Calculated properties

* Si diffusion along the symmetrical [1-10] tilt boundary (Σ = 3, (112) boundary plane) in face-centred cubic Cu: PBEsol (remark: the same calculation in r2SCAN missed its lab check) segregation energy relative to the most stable site in bulk Cu (negative = favourable) -0.15 eV